Calculated properties

When CeNiZn (P-62m) is calculated with r2SCAN, the interband ε2 (0.5 eV) is 80, the interband ε2 (0.75 eV) is 51, the interband ε2 (1 eV) is 41, the interband ε2 (1.25 eV) is 35, the interband ε2 (1.5 eV) is 32 and the interband ε2 (2 eV) is 21.
We ran r2SCAN+rVV10 on LaCu2Sb2O4Se2 (I4/mmm) and found that its interband ε2 (3 eV) is 3.5 and its interband ε2 (5 eV) is 4.9.